Computed values

[RPBE//r2SCAN+rVV10] α-quartz SiO2(0001) with 9.7 geminal silanols per nm², etch step (*O)SiF3 + HF(g) + H2O(g) → *OH + H2O(g) + SiF4(g) (HF breaking the last Si-O back bond, with H2O as the proton's relay; once the site has reacted with 1 HF), 1.44 nm² cell (remark: not checked against measurements): coadsorption energy of the two molecules before reaction (negative = bound) = -0.70 eV, net reaction energy including product desorption, relative to the separated reactants = -1.08 eV, reaction energy before product desorption, relative to the separated reactants = -0.31 eV, energy change on desorption of both gaseous products = -0.77 eV